amorphous InGaZnO4 generated with a cooling rate of 270 K/ps, Zn atom (neighbours O at 1.89, 1.90, 2.02 and 2.10 Å; nearest metal Ga at 2.73 Å; 2.56 Å from the defect) at interstitial H (charge +1; as a hydroxyl; nearest metals Ga at 2.4 Å, Zn at 2.4 Å, Zn at 2.6 Å, Zn at 2.9 Å and Zn at 3.2 Å); HSE06 on r2SCAN geometries (remark: such values missed their lab check; a learned potential made the glass); ⁶⁷Zn quadrupolar coupling constant C_Q: -26.5 MHz; asymmetry parameter of the nuclear quadrupole interaction: 0.76
amorphous gallium zinc oxide with an atomic Ga:Zn ratio of 1:1, Zn atom (bonded to 4 O at 1.93 to 2.20 Å), defect-free, quenched sample 2; r2SCAN with semicore states (remark: such values missed their lab check; a learned potential made the glass); ⁶⁷Zn quadrupolar coupling constant C_Q: 25.1 MHz
amorphous In-Ga-Zn oxide (In:Ga:Zn = 4:2:3), Zn atom (bonded to 4 O at 1.93 to 2.11 Å), defect-free, quenched sample 4; HSE06 on r2SCAN geometries (remark: such values missed their lab check; a learned potential made the glass); ⁶⁷Zn quadrupolar coupling constant C_Q: 15.1 MHz
In-Ga-Zn oxide (amorphous, 1:1:4 metal atomic ratio), Zn atom (bonded to 4 O at 1.90 to 2.07 Å), defect-free, quenched sample 3; r²SCAN (remark: such values missed their lab check; a learned potential made the glass; the sign means little, as η is near 1); ⁶⁷Zn quadrupolar coupling constant C_Q: -21.8 MHz; asymmetry parameter of the nuclear quadrupole interaction: 0.96
amorphous gallium zinc oxide with an atomic Ga:Zn ratio of 5:1, Zn atom (bonded to 4 O; to 5 O without the defect; 2.54 Å from the defect) at an O vacancy (charge +2; the missing O was bonded to 2 Ga and 2 Zn; nearest metals Ga at 2.2 Å, Ga at 2.4 Å, Zn at 2.5 Å, Zn at 2.7 Å and Ga at 3.0 Å); LAK on r2SCAN geometries (remark: such values missed their lab check; a learned potential made the glass; includes a lasting rearrangement of the glass; the sign means little, as η is near 1); ⁶⁷Zn quadrupolar coupling constant C_Q: 17.1 MHz
amorphous indium zinc oxide with an atomic In:Zn ratio of 1:2, Zn atom (bonded to 3 O; 3.29 Å from the defect) at an O vacancy holding two H (charge +2; as one H on metal and a hydroxyl; the missing O was bonded to 2 In and 2 Zn; nearest metals Zn at 2.0 Å, In at 2.1 Å, In at 2.6 Å, Zn at 3.0 Å and Zn at 3.0 Å); LAK on r2SCAN geometries (remark: such values missed their lab check; a learned potential made the glass); ⁶⁷Zn quadrupolar coupling constant C_Q: 54.2 MHz
amorphous In-Ga-Zn oxide (In:Ga:Zn = 1:3:6), Zn atom (bonded to 4 O at 1.97 to 2.02 Å), defect-free, quenched sample 2; HSE06 on r2SCAN geometries (remark: such values missed their lab check; a learned potential made the glass); ⁶⁷Zn quadrupolar coupling constant C_Q: 17.3 MHz
amorphous gallium zinc oxide with an atomic Ga:Zn ratio of 1:5, Zn atom (bonded to 3 O at 1.84 to 1.92 Å), defect-free, quenched sample 2; LAK on r2SCAN geometries (remark: such values missed their lab check; a learned potential made the glass); ⁶⁷Zn quadrupolar coupling constant C_Q: 52.7 MHz
amorphous In-Zn oxide (In:Zn = 1:3), Zn atom (bonded to 4 O at 1.93 to 2.05 Å), defect-free, quenched sample 4; LAK on r2SCAN geometries (remark: such values missed their lab check; a learned potential made the glass); ⁶⁷Zn quadrupolar coupling constant C_Q: -18.2 MHz
amorphous indium zinc oxide with an atomic In:Zn ratio of 1:5, Zn atom (bonded to 5 O; 3.66 Å from the defect) at an O vacancy holding one H (charge -1; as H on metal; the missing O was bonded to 4 Zn; nearest metals Zn at 1.8 Å, Zn at 1.9 Å, Zn at 2.4 Å, Zn at 2.6 Å and Zn at 3.2 Å); HSE06 on r2SCAN geometries (remark: such values missed their lab check; a learned potential made the glass; it may ionize in a larger cell; metals trap two of the electrons, and in HSE06 such forms are almost never as stable as charge +1); ⁶⁷Zn quadrupolar coupling constant C_Q: -13.2 MHz
In-Ga-Zn oxide (amorphous, 1:1:2 metal atomic ratio), Zn atom (bonded to 5 O; 3.58 Å from the defect) at an O vacancy (charge 0; the missing O was bonded to 2 In and 2 Zn; nearest metals Zn at 1.7 Å, In at 1.7 Å, In at 2.3 Å, Zn at 3.0 Å and Ga at 3.5 Å); LAK on r2SCAN geometries (remark: such values missed their lab check; a learned potential made the glass; the structure isn't a minimum in HSE06); ⁶⁷Zn quadrupolar coupling constant C_Q: -28.6 MHz
In-Ga-Zn oxide (amorphous, 5:1:6 metal atomic ratio), Zn atom (bonded to 4 O; 3.13 Å from the defect) at interstitial H (charge -1; as H on metal; nearest metals Zn at 1.7 Å, In at 2.0 Å, In at 2.8 Å, In at 3.0 Å and Zn at 3.1 Å); LAK on r2SCAN geometries (remark: such values missed their lab check; a learned potential made the glass; usually not the lowest form at this charge); ⁶⁷Zn quadrupolar coupling constant C_Q: 18.3 MHz
amorphous In-Zn oxide (In:Zn = 1:1), Zn atom (bonded to 4 O; 3.44 Å from the defect) at an O vacancy (charge 0; the missing O was bonded to 2 In and 1 Zn; nearest metals In at 1.7 Å, Zn at 1.7 Å, In at 1.8 Å, Zn at 3.4 Å and Zn at 3.5 Å); LAK on r2SCAN geometries (remark: such values missed their lab check; a learned potential made the glass); ⁶⁷Zn quadrupolar coupling constant C_Q: 21.1 MHz